Calculated properties

DFT-LDA run on yttrium scandium aluminum nitride Y2ScAlN4 (No. 12), ε = +2% along [010], all other strain components zero finished: strain energy E_s = 5.275 meV atom⁻¹, tension-positive uniaxial stress = 7.054 GPa
MACE-MPA-0 (machine-learned potential) run on palladium copper boride Pd6Cu2B (No. 225), under biaxial strain of +3% in the (001) plane finished: strain energy E_s = 10.06 meV atom⁻¹, mean biaxial stress (tension positive) = 3.364 GPa
SevenNet-0 (machine-learned potential) run on double perovskite La2LiNbO6, under biaxial strain of +2.4% in the (001) plane finished: strain energy E_s = 6.450 meV atom⁻¹, mean biaxial stress (tension positive) = 3.075 GPa
SevenNet-0 (machine-learned potential) run on Ga4Al2PSb5 (R3), -3% biaxial strain in the (10-10) plane finished: strain energy E_s = 11.01 meV atom⁻¹, mean biaxial stress (tension positive) = -2.003 GPa